Calculated properties

According to DD-PBE0 on HSE06 geometries, Mn_{Sn} in cassiterite (SnO2) (charge 0, spin 3/2, about D2h symmetry, nucleus: Sn with 6 O at 2.05 to 2.09 Å, 3.67 Å from the atom with the most spin, mean of 4 alike) (remark: the isotropic part lacks core polarization) has an isotropic component of the tin-119 hyperfine tensor of -14.9 MHz and an anisotropic ¹¹⁹Sn hyperfine coupling constant b (A∥ = a + 2b) of -0.88 MHz.